First-principles data

crystal & system & theory & remark & surface-normal component of the infrared intensity per cell [km/mol] \\
\hline
a-SiO$_{2}$ terminated by OH at an areal density of 4.1 nm⁻² & band of the O-H stretch of hydrogen-bonded OH bonded to Si (the higher in wavenumber of 2 such; one mode per cell) at the reacting site after the step O-H* + O-Ru(C5H5)* → (O)2Ru* + CpH (earlier: RuCp2 binds at O-H and loses Cp as CpH), A$_{cell}$ = 1.5 nm² & rev-vdW-DF2 & not checked against measurements; one small patch, and a learned potential made the glass; the product may have lower forms & 2.0 \\
Si(001)-2×1 surface without adsorbates & band of the bend of SiH bonded to three Si (2 modes per cell) at the reacting site after the step SiHCl3(g) → SiCl3* + H* (at the two atoms of one dimer (bare Si and bare Si)), A$_{cell}$ = 2.4 nm² & r²SCAN+rVV10 & not checked against measurements; the product may have lower forms & 2.1 \\
a-InGaZnO$_{4}$ terminated by OH at an areal density of 6.9 nm⁻² & band of the wag of SiH2 bonded to N and O (one mode per cell) at the reacting site before the step O-SiH2(NHtBu)* + H2O → O-SiH2(OH)* + tBuNH2 (earlier: SiH2(NHtBu)2 binds at O-H and loses NHtBu as tBuNH2), A$_{cell}$ = 1.2 nm² & r²SCAN+rVV10 & not checked against measurements; one small patch, and a learned potential made the glass & 1.4 \\
β-Si$_{3}$N$_{4}$(0001) functionalized with NH$_{2}$ at 6.0/nm² and NH at 6.0/nm² & band of the bend of NH bonded to two Si (the higher in wavenumber of 2 such; 3 modes per cell) at the reacting site before the step N-H* + HfI4 → N-HfI3* + HI, A$_{cell}$ = 1.5 nm² & r²SCAN+rVV10 & not checked against measurements & 43 \\
bare molybdenum (110) substrate & band of the C-H stretch of CH3 bonded to Mo and Si (the 3rd highest in wavenumber of 3 such; one mode per cell) at the reacting site before the step F* + SiMe3* → SiMe3F (earlier: SiMe3F dissociates at its bond to F), A$_{cell}$ = 1.1 nm² & r²SCAN+rVV10 & not checked against measurements & 0.5 \\
bare ruthenium (0001) substrate & band of the C-H stretch of CH3 bonded to Ru and Si (the lower in wavenumber of 2 such; 2 modes per cell) at the reacting site before the step SiMe3* → SiMe2* + Me* (earlier: SiMe3(NMe2) dissociates at its bond to NMe2), A$_{cell}$ = 1.0 nm² & rev-vdW-DF2 & not checked against measurements & 0.3 \\